| formula | space group | method | remark | mean electron mass [electron masses] |
|---|---|---|---|---|
| Cd3 Se2 Te2 Zn1 | R3m, rhombohedral | LDA | doubtful: the gap is so narrow that the bands may be inverted | 0.05 |